Calculated properties

Q: What does PBE give for Sn2GeCSi4O16 (C2)?
A: The E_mix (ref. SnGeSi2O8 and SnCSi2O8, both C2) is -3.486 meV atom⁻¹.